N on Te's site in Mg3CdTe4 [P-43m] (an ordered alloy) was studied in HSE06, where its distance from the N atom to its nearest neighbour, Mg (charge 0) equals 2.05 Å, its displacement of the N atom from the lattice site (charge 0) equals 0.66 Å, its distance from the N atom to its nearest neighbour, Mg (charge -1) equals 2.04 Å and its displacement of the N atom from the lattice site (charge -1) equals 0.08 Å.